DFT results

* the first intermediate in the aqueous cleavage of the Si-N bond of Si(NH2)2(OH)-N(SiH3)2 (a cluster model of silicon nitride) by HF2⁻, 3 further explicit waters, etchant at 1 mol/L, associative path; at this point: adduct: B3LYP-D4/C-PCM silicon–nitrogen separation along the bond to the leaving group 1.767 Å, length of the new Si-F bond 1.726 Å, ∠(new bond, bond to LG) 95 °
* layered hexagonal (held flat) AlN with Sc on 29.2% of the cation sites, stress-free, one quasi-random Al34Sc14N48 cell: r²SCAN lattice parameter a 3.414 Å, c lattice parameter 4.276 Å
* surface reaction CH3C(N)NC(CH2)O_ads → CH3C(N)NCCH2_ads + O_ads on single-crystal Cu(111): optB88-vdW//rev-vdW-DF2 (remark: the same calculation in rev-vdW-DF2 missed its lab check) activation barrier relative to the adsorbed reactant 1.36 eV
* chlorinated monoclinic HfO2(-111), with 9.2 Cl per nm², reaction Hf* + THF(g) → Hf(THF)* at a top Hf atom (originally bonded to 4 O and 3 Cl), 1.31 nm² cell: RPBE//r2SCAN+rVV10 (remark: not checked against measurements; includes the strain of a crowded layer; may include a rearrangement of the surface) reaction energy of the ligand's uptake -2.72 eV